When CoCu₆ (space group R3̄) is calculated with hybrid DFT (HSE06), the calculated band gap is 0.00 eV.
We ran r2SCAN+SOC on the (1 0 0) facet of Hf₂TaMoSi₂ (space group Pmn2₁) (5.3 Å thick) and found that its calculated band gap is 0.00 eV.
We ran vdW-DF2 on gallium substituting for aluminum (Ga_Al) (next to 2 Co and 6 Fe) in FeCoAl₂ (space group Pmma) (1 out of 16) (remark: doubtful: it includes the strain energy of another functional's geometry) and found that its ΔE_sub is 0.93 eV.
When iridium substituting for indium (Ir_In) in InGaZnO₄ (space group R3m) (1 out of 7) is calculated with DFT (LDA) (remark: doubtful: it includes the strain energy of another functional's geometry), the ΔE_sub is 2.96 eV.
When a neutral F vacancy (site 1 of 4) in TlInTiF6 (space group Cm) (36-atom cell) is calculated with DFT (PBEsol), the total spin moment per cell is 1 μB and the max. atomic spin moment ms is 0.276 μB.
When the (0 0 1) facet of Ti₂NbAl₉ (space group Immm) (11.5 Å thick) is calculated with DFT (r2SCAN), the work function is 4.45 eV.
We ran DFT (r2SCAN) on the (1 0 0) facet of TiNiGeSi (space group Pmn2₁) (3.8 Å thick) and found that its average nearest-neighbor distance is 2.401 Å, its extent of the slab's atomic coordinates along the surface normal is 2.442 Å and its shortest interatomic distance d_min is 2.318 Å.
We ran PET-OMAD-S (machine-learned potential) on Pd₂Ag₂Al (space group I4/mmm) and found that its bulk modulus B0 is 139 GPa.
When Br substituting for O in zircon-type LuVO4 (space group I41/amd) (1 in 24) is calculated with hybrid DFT (HSE06), the unit-cell parameter a is 7.104 Å, the c is 6.307 Å, the avg. dopant–NN distance is 2.346 Å and the volumetric strain based on volume per atom is 3.528 %.
When lithium substituting for palladium (Li_Pd) (next to 3 Ca and 6 In) in CaPdIn (space group P31m) (1 out of 9) is calculated with r2SCAN+SOC, the density of states N(E) averaged over approximately EF ± 0.4 eV is 0.465 states/eV per atom.
When copper substituting for platinum (Cu_Pt) in Pt₂Sn₃ (space group P6₃/mmc) (8.33% Cu doping) is calculated with DFT (PBEsol), the density of states N(E) averaged over approximately EF ± 0.4 eV is 0.313 states/eV per atom.
When the (1 1 0) facet of MgYPd₂ (space group P4/mmm) (9.5 Å thick) is calculated with TASK, the work function is 3.19 eV.
When the (110) surface of SrScCuSeTe2 (space group Cmcm) (11.9 Å film) is calculated with optB86b-vdW, the E_vac − E_CBM is 4.04 eV.
We ran r2SCAN+D3(BJ) on bismuth substituting for niobium (Bi_Nb) (site 2 of 2) in NbSe₂ (space group P6₃/mmc) (1 out of 12) and found that its ΔE_sub is 3.65 eV.
When the (100) surface of FeTi2Si2 (space group P4/mbm) (6.0 Å film) is calculated with DFT (PBEsol) (remark: doubtful: the cells may be in different spin or electronic states, so their differences needn't come from the stated change), the surface formation energy is 2.62 J/m2.
When zinc substituting for aluminum (Zn_Al) in Hf₄NiAl (space group I422) (1 out of 4) is calculated with DFT (r2SCAN), the unit-cell parameter a is 6.667 Å, the c is 5.051 Å, the average bond length at the dopant site (2 nearest neighbors) is 2.524 Å and the volumetric strain based on volume per atom is -0.528 %.